| formula | symmetry | system | theory | remark | principal ¹³C hyperfine coupling constant of smallest magnitude [MHz] | intermediate-magnitude principal value of the ¹³C hyperfine tensor [MHz] | A(¹³C) principal value (largest in magnitude) [MHz] | core spin-polarisation contribution to the ¹³C Fermi contact term [MHz] |
|---|---|---|---|---|---|---|---|---|
| hexagonal boron nitride | - | Si-C pair (Si<sub>B</sub>–C<sub>N</sub>), at the measured lattice, charge +1, spin 1/2, about Cs symmetry, nucleus: C with 2 B at 1.51 Å and 1 Si at 1.74 Å, part of the defect and with the most spin | DFT-HSE06 | - | -19.3 | -20.0 | 159 | -67.0 |
| cubic carbon | Fd-3m | C-Si pair (C<sub>i</sub>–Si<sub>C</sub>), charge +1, spin 1/2, about Cs symmetry, nucleus: C with 3 C at 1.52 to 1.53 Å and 1 Si at 1.76 Å, 4.04 Å from the atom with the most spin | DFT-HSE06 | - | 16.8 | 16.8 | 25.5 | -2.63 |
| 3C-carborundum | F-43m | Mn-on-Si substitution, 3C polytype, charge -2, spin 5/2, about Td symmetry, nucleus: C with 3 Si at 1.82 Å and 1 Mn at 2.06 Å, 2.06 Å from the atom with the most spin, mean of 4 alike | DFT-HSE06 | - | -4.75 | -7.96 | -7.96 | 0.08 |
| α-Al2O3 | R-3c | C on Al's site next to Si on Al's site, charge -1, spin 1/2, about C1 symmetry, nucleus: C with 2 O at 1.41 to 1.43 Å and 1 Si at 1.79 Å, part of the defect and with the most spin | DFT-HSE06 | - | 371 | 374 | 604 | -81.5 |
| aluminium nitride | - | Ga-C pair (Ga<sub>Al</sub>–C<sub>N</sub>), charge +1, spin 1, about C1 symmetry, nucleus: C with 3 Al at 1.98 to 2.15 Å and 1 Ga at 2.00 Å, part of the defect and with the most spin | DFT-HSE06 | - | -38.4 | 47.3 | 49.3 | -65.5 |
| β-trisilicon tetranitride | P6<sub>3</sub>/m | Si-C pair (Si<sub>N</sub>–C<sub>N</sub>), charge +1, spin 1/2, on the N site with 3 Si at a mean 1.73 Å and the N site with 3 Si at a mean 1.73 Å, about C1 symmetry, nucleus: C with 4 Si at 1.86 to 1.88 Å, part of the defect, 1.88 Å from the atom with the most spin | DFT-HSE06 | this charge is never the stable one | -2.22 | -4.78 | -4.98 | 0.16 |
| bixbyite diindium trioxide | - | C-on-O substitution, charge +3, spin 1/2, about C1 symmetry, nucleus: C with 2 O at 1.28 Å and 1 In at 2.12 Å, part of the defect, 2.12 Å from the atom with the most spin | DFT-HSE06 | this charge is never the stable one | 100 | 100 | 122 | -5.03 |